Calculated properties

* MoCp(NH) adsorbed on Mo/N-terminated β-Mo2N(001): rev-vdW-DF2 smallest bond length between Mo of the adsorbate and N of the surface 2.03 angstrom, shortest molybdenum-molybdenum bond from adsorbate to surface 2.69 angstrom, smallest bond length between N of the adsorbate and Mo of the surface 2.14 angstrom, max. Mo-C bond length (adsorbate) 2.35 angstrom, longest C-C bond length in the adsorbate 1.43 angstrom, Mo–N bond distance in the adsorbate 2.06 angstrom